Q: What does HSE06 on r2SCAN geometries give for an H atom (neighbours Zn at 1.75 Å (which has 3 O), Zn at 1.78 Å (3 O), Ga at 2.05 Å (3 O); nearest O at 2.48 and 2.53 Å; H at 2.20 Å) at an O vacancy holding two H (charge 0; as two H on metals; the missing O was bonded to 1 In, 1 Ga and 2 Zn; nearest metals Ga at 1.8 Å, Zn at 2.0 Å, In at 2.2 Å, Zn at 2.3 Å and In at 3.6 Å) in InGaZnO4 (amorphous, quench rate = 270 K/ps) (remark: such values missed their lab check, which had only other elements; a learned potential made the glass)?
A: The ²H quadrupole coupling constant C_Q is -0.040 MHz and the asymmetry ηQ of the quadrupole coupling tensor is 0.23.